Computed values

We ran PBEsol on HSE06 geometries on the Hf_i defect in monoclinic hafnium dioxide (space group P21/c, #14) (q = -1, S = 1/2, approximately C1 symmetry) and found that its sum of Hf atomic spin populations is 0.67 electrons and its sum of O atomic spin populations is 0.33 electrons.